DFT results

ordered Hf₀.₅Zr₀.₅O₂ (Pc, No. 7) | HSEsol | computed electronic band gap 5.3 eV
Li₂NaF₃ (P2/m, No. 10), under biaxial strain of -1% in the (010) plane | DFT (PBEsol) | computed electronic band gap 7.6 eV
Sn₂Ge₂SSe₃ (Pm, No. 6), under biaxial strain of -1.5% in the (001) plane | HSE06@PBE | computed electronic band gap 1.0 eV
NbSiC₂ (R3m, No. 160) | MS2 | computed electronic band gap 0.0 eV
AlSbO4 (P3121) | HSE06@PBE | computed electronic band gap 4.5 eV
Au₂Ge (P6₃/mmc, No. 194) | optB88-vdW | computed electronic band gap 0.0 eV
rutile titanium(IV) oxide | GW (G0W0@PBE) | computed electronic band gap 3.1 eV [expt.: band gap 3.0 eV (rutile, bulk)]
Al₂NiRu (P4/mmm, No. 123), [100]–[001] shear strain: +3% | DFT (PBEsol) | computed electronic band gap 0.0 eV